Li2MgCdSb2 (space group P-4m2) (on the lattice of Li2MgCdBi2) was studied in sX-LDA, where its electron effective mass m* equals 0.08 mₑ.